Calculated properties

amorphous Al2O3 on amorphous InGaZnO4, O vacancy with 2 N in place of 2 O beside it (charge +6; 0.1 Å into the amorphous Al2O3 from the interface; nearest its centre are N at 0.4 Å, N at 0.9 Å and Al at 2.3 Å) in a stack; PBEsol on HSE06 geometries (remark: atoms' shifts narrowly missed their lab check; one small model of the interface; includes a wider rearrangement of the stack; an unsure alignment; atoms move off their sites); initial-state contribution to the defect-induced Al 2p binding-energy shift of an atom 3.6 Å from the defect's center: 1.70 eV; initial-state contribution to the defect-induced Al 2p binding-energy shift of an atom 3.7 Å from the defect's center: 1.11 eV; initial-state contribution to the defect-induced Zn 2p binding-energy shift of an atom 3.7 Å from the defect's center: 1.00 eV; initial-state contribution to the defect-induced O 1s binding-energy shift of an atom 3.7 Å from the defect's center: 1.01 eV; initial-state contribution to the defect-induced O 1s binding-energy shift of an atom 3.8 Å from the defect's center: 0.61 eV; initial-state contribution to the defect-induced Ga 2p binding-energy shift of an atom 3.9 Å from the defect's center: 0.94 eV